{"compound": "Pb2(CO3)(SeO3)", "space_group": "R3", "method": "r2SCAN+rVV10", "energy of formation [eV per atom]": -1.29}
{"compound": "Li2Sc3O5", "space_group": "C2/m", "method": "r²SCAN", "energy of formation [eV per atom]": -3.21}